Computed values

Sr4Ba3O7 [#71], (105) slab
functional: r2SCAN
surface energy: 0.57 J m⁻²

Pb3SnO8 [Immm], (001) surface
functional: r2SCAN
surface energy: 0.91 J m⁻²

RhTmO3 [#62], (110) slab
functional: r²SCAN+rVV10
surface energy: 2.44 J m⁻²

Al5Hf4 [#139], (110) slab
functional: r2SCAN
surface energy: 1.92 J m⁻²

V3Cr2B6 [Cmmm], (131) surface, no spin
functional: r2SCAN
surface energy: 2.89 J m⁻²

Ca3TeSe2 [#71], (001) slab
functional: r²SCAN+rVV10
surface energy: 0.50 J m⁻²

WBi2O6 [#41], (111) slab
functional: r2SCAN
surface energy: 0.66 J m⁻²

Au4Mn [#87], (231) slab
functional: r2SCAN
surface energy: 1.11 J m⁻²

PbSnO3 [R-3], (10-11) surface
functional: r²SCAN+rVV10
surface energy: 0.44 J m⁻²

Li2GeS3 [#9], (010) slab
functional: r²SCAN+rVV10
surface energy: 0.59 J m⁻²

MgTi2O4 [R3m], (0001) surface
functional: r2SCAN
surface energy: 1.50 J m⁻²

NiIrSbO6 [P42nm], (101) surface
functional: r²SCAN+U
surface energy: 1.59 J m⁻²

Y2Ge [#189], (11-21) slab
functional: r2SCAN
surface energy: 1.11 J m⁻²

Ru5Si3 [Pbam], (041) surface
functional: r2SCAN
surface energy: 2.18 J m⁻²

Co8Mn [#139], (301) slab
functional: r2SCAN
surface energy: 2.38 J m⁻²

chalcopyrite InGaP2 [I-42d], (110) surface
functional: r²SCAN+rVV10
surface energy: 0.93 J m⁻²